Calculated properties

Pm-3n Nb3Au(100) on Fm-3m MgS(100), fit 2; r²SCAN+rVV10 (remark: this method failed a lab check: work of separation); work of interfacial separation: 1.36 J/m²
SrTi$_{2}$Sb$_{2}$O [P4/mmm]; r²SCAN; atomic volume: 22.2 Å³/atom